Computed values

According to DFT-LDA, Sc5GeTe5 (100) in C2/m (film 6.0 angstroms in thickness) has a density of states within about 0.2 eV of the Fermi level of 0.691 states/eV per atom.
According to HSE06+D3, a two-dimensional crystal of CuAsF5 in C2/c (2 layers thick) (remark: not the ground state) has an electron affinity of 5.77 eV.
At the r²SCAN level, HfPt2Si2 (100) in I4/mmm (film 3.9 angstroms in thickness) shows a surface energy of 1.47 J/m2.
According to r²SCAN, Cu substituting for Nb in Nb3In in Pm-3n (1 in 24) has a density of states within about 0.4 eV of the Fermi level of 1.016 states/eV per atom.